DFT results

crystal	symmetry	system	theory	result
Zn6SSe5	No. 156	-	PBE	formation energy from the elements -0.71 eV atom⁻¹
ordered Na0.5Li0.5WO2	No. 12	+3% uniaxial strain along [010]	PBEsol	average volume per atom 10.1 Å³/atom